Computed values

According to r2SCAN, TiV8W3 in #156 has a colour CIELAB (L*) of 82, a colour CIELAB (a*) of 1, a colour CIELAB (b*) of 0.00 and a colour CIELAB (C*) of 1.